Simulation summary

[RPBE ΔSCF on r2SCAN+rVV10 geometries] Mo(110)-(2×1) with 0.5 ML of O in threefold hollow sites, Ti atom (in C9H21O3Ti; bonded to 3 O, and to 2 O of the surface) of reacted Ti(OiPr)4 (split into C9H21O3Ti (on Mo and O) and C3H7O (on Mo)), at a coverage of 0.55/nm² (remark: its lab check passed, but had no case like this; its calibration, in a metal, may not carry over; other products may be lower; less sure for a transition metal in a compound): core-level Ti 2p3/2 binding energy (from the Fermi level, calibrated to one measured line) = 456.07 eV
[hybrid DFT (HSE06)] ZrO2 on Al2O3 (both amorphous), O atom (bonded to 4 Zr at 2.18 to 2.44 Å; 4.6 Å from the defect's centre; 5.4 Å into the amorphous ZrO2 from the other interface) at an O vacancy (charge +1; spin moment 1 μB; 5.6 Å into the amorphous ZrO2 from the interface) in a stack (remark: one small model of the interface; includes a wider rearrangement of the stack): intrinsic-atomic-orbital (IAO) charge of O (ground state) = -0.85 e
[a mean-field microkinetic model on RPBE//rev-vdW-DF2 (worse than guessing on published processes)] Ni thermal ALD on Ni(111) with Ni(acac)2 as precursor, HI as first co-reactant and H2 as second co-reactant, doses: 10 Pa for 2 s then 100 Pa for 10 s then 100 Pa for 10 s, with 5 s purges, acac: acetylacetonate (remark: this model missed its lab check; the model has no sink for the precursor's carbon, so any that stays limits growth; no growth of Ni; that may be false, as this functional puts deposition too far uphill): net Ni growth per cycle (100 °C) = 0.00 atoms/nm²
[ωB97X-D3(BJ)] reactant complex of the gas-phase oxidative addition Ru(Me-amd)2(CO) + CH3CH2I → Ru(Me-amd)2(C2H5)I(CO), singlet; Me-amd: N,N'-dimethylacetamidinate: entropy at 298 K and 1 bar relative to the separated reactants = -186.7 J/(mol K), total Hirshfeld charge on the first reactant's atoms = -0.19 e
[LAK on r2SCAN geometries] a-InGaO (In:Ga = 1:5), Ga atom (bonded to 4 O; 2.29 Å from the defect) at interstitial H (charge -1; as H on metal; nearest metals Ga at 1.6 Å, Ga at 2.3 Å, Ga at 2.4 Å, Ga at 2.9 Å and In at 3.2 Å) (remark: such values missed their lab check; a learned potential made the glass; usually not the lowest form at this charge): quadrupole coupling C_Q of ⁷¹Ga = -18.7 MHz
[r2SCAN+rVV10//rev-vdW-DF2] surface step MoI4* + SiCl3* → MoI3* + SiCl3I* on the silicon-terminated (110) face of Mo5Si3 (remark: this method puts whole depositions too far uphill): reaction energy (each species adsorbed separately) = -0.62 eV
[r2SCAN+rVV10//rev-vdW-DF2] SiH3N(CH3)2 adsorbed on Ru/Si-terminated CsCl-type RuSi(110) precovered with 3.1 PF3 per nm², slab cell with a surface area of 0.97 nm² (remark: the same calculation in rev-vdW-DF2 missed its lab check on clean surfaces; it may split as it lands): change in adsorption energy from the clean surface (positive if weaker) = 0.60 eV
[PBEsol on rescaled r2SCAN geometries] tetragonal TaP in I41md, No. 109, freestanding 1.14 nm thick membrane with (001) surface orientation, made, non-symmetric slab, 8 layers of atoms, tantalum-terminated upper face decorated with ordered nitrogen adatoms (9 nm⁻²), at 300 K, current parallel to the less resistive <100> axis in the film plane (remark: not checked against measurements): ballistic conductance per width (Fermi level shifted by -0.2 eV) = 8.44 G₀/nm, ballistic conductance per width (Fermi level shifted by -0.1 eV) = 8.25 G₀/nm, ballistic conductance per width (Fermi level shifted by +0.1 eV) = 4.43 G₀/nm, ballistic conductance per width (Fermi level shifted by +0.2 eV) = 3.81 G₀/nm